| crystal | space group | method | result |
|---|---|---|---|
| SrCO3 | R3m | PBEsol+D3(BJ) | lowest ω$_{opt}$(Γ) (< 0 if imaginary) 186.9 1/cm |
| iron aluminum germanide (Fe$_2$AlGe) | P4/mmm | LDA | magnetic moment 0.00 Bohr magnetons per atom |